Rh (Fm-3m), random distribution of interstitial oxygen, 2.9 per 100 lattice sites by DFT-PBEsol => density 12.5 g/cm³, volume change from the perfect crystal with as many sites (uncertain by 0.5 points or more) 2.5 %